When Sn2TeS [R-3m] is calculated with r2SCAN+rVV10, the density is 5.95 g/cm³, the energy above competing phases is 70 meV/atom, the cohesive energy is 3.46 eV/atom and the states at Fermi level is 0.01 per eV per atom.

When GaTi3N4 [P3m1] is calculated with r2SCAN, the density is 5.47 g/cm³, the energy above competing phases is 126 meV/atom, the cohesive energy is 6.00 eV/atom and the states at Fermi level is 0.31 per eV per atom.

We ran r2SCAN on Y7Ge [P2_1/c] (spin-restricted) and found that its density is 4.59 g/cm³, its cohesive energy is 4.31 eV/atom and its states at Fermi level is 1.755 per eV per atom.

We ran r2SCAN on Ca6NbO8 [Fm-3m] and found that its computed least direct gap is 0.49 eV and its computed band gap with spin-orbit coupling is 0.10 eV.

When Ca8Ti5Re3O24 [P-1] is calculated with r2SCAN+U, the gain of the lowest order found, collinear or not, over the try's own is 7.4 meV per magnetic atom, the gain of a non-collinear order with the crystal held is 7.5 meV per magnetic atom, the gain of a non-collinear order over the lowest collinear one is 7.4 meV per magnetic atom, the gain of a non-coplanar order over the lowest flat or collinear one is 0.0 meV per magnetic atom and the lead of the lowest order, collinear or not, over parallel spins is 72 meV per magnetic atom.

We ran r2SCAN on HfZr8Os3B12 [Pmm2] and found that its bulk modulus is 236 GPa.

We ran r2SCAN on Ca2Pd2Te [R-3m] and found that its bulk modulus is 59 GPa.

We ran PBEsol on V8ReGe [P2/m] and found that its shear modulus is 62 GPa and its Young's modulus is 169 GPa.